DFT results

Formula & Space group & System & Method & Theoretical bandgap energy [eV] & experimental value \\
\hline
CdCN$_{2}$ (cadmium cyanamide) & R-3m & - & GLLB-SC & 3.97 & - \\
AsI3 & - & sheet & PBE & 2.27 & - \\
Cd$_{2}$STe & P3m1 & +4.5% biaxial strain in (0001), no Poisson relaxation & B3LYP & 1.25 & - \\
wurtzite boron phosphide & - & - & HSE03 & 1.61 & BP (F-43m): band gap 2.0 eV (298 K) \\
cubic HfO2 & Fm-3m & - & GW (G₀W₀@PBE) & 5.16 & HfO2 (phase not stated): band gap 5.8 eV \\
Cd$_{3}$Be$_{3}$S$_{5}$Se & P3m1 & +2% strain along the [0001] axis, no transverse cell relaxation & HSE06@PBE & 2.40 & - \\
In$_{2}$Ga$_{3}$P$_{5}$ & R3m & - & PBE & 0.87 & Ga0.6In0.4P (alloy, F-43m): optical gap 1.85 eV (approximate, 3.5-4 nm film made by ion implantation on GaP(111), optical absorption) \\
Sn$_{3}$SiO$_{8}$ & C2/m & - & GW (G₀W₀@PBE) & 2.98 & - \\